PW91 gives MoNi3 (100) in Pmmn, #59 (d_slab = 4.1 Å) a N(E) within ~0.2 eV of EF of 0.795 states/eV per atom.
DFT-r2SCAN predicts that TiW in Cmmm has a volume per atom of 16.0 Å³ per atom.
DFT-PBEsol gives a chlorine-on-oxygen substitution (ClO) (site 2 of 4) in CdInAlO4 in R3m, #160 (6.25% Cl-doped, at a (0001) biaxial strain of +1.5% (ordered structure's axes)) a unit-cell parameter a of 3.370 Å, a c-axis lattice parameter of 27.76 Å, an average nearest-neighbor distance at the doped site of 2.289 Å and a change in average atomic volume of 4.194 %.
DFT (LDA) predicts that a neutral Sn-on-Te antisite (next to 3 Sn) in ZrSnS2Te2 in P3m1 (24-atom cell) has a N(E) within ~0.4 eV of EF of 0.356 states/eV per atom.
DFT-r2SCAN predicts that an indium-on-gallium substitution (InGa) in chalcopyrite CuGaSe2 (substitution level 1/8) has a calculated max. energy gap near EF of 0.458 eV and a calculated energy gap between occupied and unoccupied states of 0.458 eV. As measured, undoped CuGaSe2 (chalcopyrite, I-42d) has a band gap of 1.71 eV.
PBE+rVV10L predicts that a sheet of alpha-GeS (number of layers: 5) has an energy of cleavage of 0.49 J/m2.
DFT (LDA) gives a bismuth-on-germanium substitution (BiGe) (2-fold site) in SnSi3C2Ge2 in Pmm2, #25 (25% Bi-doped, at a (001) biaxial strain of +3% (ordered structure's axes)) a N(E) within ~0.4 eV of EF of 0.216 states/eV per atom.
DFT-r2SCAN predicts that a silver-on-zinc substitution (AgZn) in stannite-type CuZn2GaS4 (substitution level 1/8) has a unit-cell parameter a of 5.358 Å, a c-axis lattice parameter of 10.75 Å, an avg. dopant–NN distance (4 neighbors) of 2.473 Å and a change in average atomic volume of 1.153 %.
rVV10 gives SnPbGe2Se4 in Pm, #6 a calculated bandgap energy of 0.65 eV.
DFT-PBEsol predicts that the (11-20) surface of CdHgSe2 in P3m1 (4.3 Å film) has a surface energy per unit area of 0.21 J/m2.
PET-OMat-S (machine-learned potential) gives Ta2NbWMo2 in Cmm2, #35 a min. optical phonon freq. at Γ (imag. as negative) of 49.84 cm-1.
HSE06@PBE gives a sheet of PtZnO2 in P4/nmm, #129 (1L nanosheet) a calculated bandgap energy of 2.18 eV.
PBE+D3 gives a nitrogen-on-oxygen substitution (NO) (next to 2 Mg and 4 Zn) in ordered Mg0.5Zn0.5O in Pmmn, #59 ((010)-oriented, in-plane biaxial strain of -2%, 1 of 16 sites doped) (remark: doubtful: it includes the strain energy of another functional's geometry) a substitutional energy of 4.81 eV.
r²SCAN+rVV10 predicts that Nb4CN (010) in P21/m, #11 (d_slab = 7.8 Å) has an E_vac − EF of 3.52 eV.
B3LYP predicts that SnSi2 in P3m1 has a calculated max. energy gap near EF of 1.120 eV and a calculated energy gap between occupied and unoccupied states of 1.120 eV.
DFT-PBE predicts that a bismuth-on-rhenium substitution (BiRe) in PbRe2O6 in R-3m, #166 (substitution level 1/6) has a unit-cell parameter a of 10.66 Å, a c-axis lattice parameter of 11.41 Å, an avg. dopant–NN distance (6 neighbors) of 2.291 Å and a change in average atomic volume of 3.527 %.